Calculated properties

- α-quartz SiO2 in P3221, Mg on Si's site next to interstitial K, charge -1, atom: O with 1 Si at 1.55 Å, 1 Mg at 1.87 Å and 1 K at 2.82 Å, 1.9 Å from the defect: r2SCAN O Bader charge q (ground state) -1.59 e, defect-induced change in the Bader charge on oxygen 0.03 e